Calculated properties

Task: estimate the DFT-r2SCAN result for PbBi$_{2}$S$_{4}$ [No. 166] ((0001)-plane biaxial strain: -2%).
Answer: computed band gap 1.18 eV

Task: estimate the DFT-HSE06 result for Heusler TiCu$_{2}$Al ((111)-plane biaxial strain: -1.2%).
Answer: computed band gap 0.00 eV

Q: What does r²SCAN+D3(BJ) give for Zr3S3Se2Te [Cm] (-4.5% biaxial strain in the (001) plane, other dimensions held)?
A: The computed band gap is 0.00 eV.

In the lab, unstrained AgAlSe2 (chalcopyrite, I-42d) shows a band gap of 2.55 eV.
Task: estimate the DFT-HSE06 result for chalcopyrite silver aluminium diselenide [No. 122] (uniaxially strained by -0.5% along [001]).
Answer: computed band gap 2.33 eV

In experiments on ZnTiO3 (R-3), the band gap is 3.1 eV.
Task: estimate the DFT-HSE06 result for zinc metatitanate (ZnTiO$_{3}$) [No. 155].
Answer: computed band gap 3.87 eV

Task: estimate the DFT-HSE06 result for Heusler MnCo$_{2}$Sn (uniaxially strained by +2% along [110]).
Answer: computed band gap 0.00 eV

Experiment gives MgO (rocksalt, Fm-3m) at ambient pressure a band gap of 7.77 eV (300 K).
Q: What does DD-RSH-CAM give for CsCl-type magnesium monoxide (pressurized to 8 GPa)?
A: The computed band gap is 6.32 eV.

Q: What does HSE06+D3 give for C$_{2}$H$_{6}$Zn [No. 14] (pressurized to 3 GPa)?
A: The computed band gap is 5.54 eV.

Task: estimate the rMS-RPBEl result for Ni2Se3 [R-3] (-1% biaxial strain in the (0001) plane).
Answer: computed band gap 0.00 eV

Q: What does DFT-PBEsol give for SrCu$_{2}$O$_{3}$ [No. 59] (uniaxially strained by -3% along [001])?
A: The computed band gap is 0.00 eV.

Q: What does DFT-HSE06 give for LiCa$_{2}$AgCl$_{6}$ [No. 146] (+2% biaxial strain in (0001), no Poisson relaxation)?
A: The computed band gap is 5.23 eV.

Q: What does DFT-HSE06 give for Ag$_{2}$CuAsO$_{4}$ [No. 1]?
A: The computed band gap is 1.09 eV.

Q: What does DFT (LDA) give for CsBe$_{4}$Bi$_{3}$ [No. 123]?
A: The computed band gap is 0.00 eV.

Task: estimate the DFT-HSE06 result for HoCo3Cu2 [P6/mmm].
Answer: computed band gap 0.00 eV

Q: What does DFT-HSE06 give for Cr8N [P42/mnm] (on the lattice of V8N)?
A: The computed band gap is 0.00 eV.

Task: estimate the DFT-HSE06 result for Ta2WVTe8 [P3m1] (+1.6% biaxial strain in the (0001) plane).
Answer: computed band gap 0.00 eV